Formula	Symmetry	Theory	Fermi-level density of states [per eV per atom]
Mg₄PdAu₃	R-3m	r2SCAN	0.24
AgIn3Bi	P21/m	r2SCAN+rVV10	0.40
MgNi₆Al₅	Immm	r2SCAN	0.43
Ca₃CeTi₄O₁₂	Pm	r2SCAN+U	0.15
Sc3Mg2Zr2	Cmmm	r2SCAN	0.72
Y₄Zn₂InAl	R-3m	r2SCAN	0.56
WRh₂Zn₂	Cmmm	r2SCAN	0.42
Ti4NbIr	C2/m	r2SCAN	1.06
Sr₄Ag₉In₁₃	P-6m2	r2SCAN	0.42
HfTiZn₄	Pmmm	r2SCAN	0.65
Sr₂AgIn₂	C2/m	r2SCAN	0.55
TiNiAg	I4mm	r2SCAN	0.39
Sc₅NiPd₄	P4/mmm	r2SCAN	0.60
CrPd₅Pt₂	Pbam	r2SCAN	1.37
Y₂Zr₃Rh₄	P2₁/c	r2SCAN	0.54
PdIrSbO₆	P-31c	r2SCAN	0.24